Calculated properties

amorphous InGaZnO4 of low density (4.75 g/cm³), O atom (bonded to 1 In, 1 Ga and 1 Zn; 2.06 Å from the defect) at an O vacancy holding two H (charge +2; as one H on metal and a hydroxyl; the missing O was bonded to 2 In and 1 Ga; nearest metals Ga at 1.7 Å, In at 2.0 Å, In at 2.3 Å, In at 3.6 Å and Zn at 4.6 Å); DFT-r2SCAN (remark: such values missed their lab check; a learned potential made the glass); ¹⁷O QCC (C_Q): 4.32 MHz; EFG asymmetry parameter η: 0.55